DFT results

compound, symmetry, case, theory, density of states within about 0.2 eV of the Fermi level [states/eV per atom]
CrFeB4, P-6m2, "+2% uniaxial strain along [1-100], other dimensions held", PW91, 0.486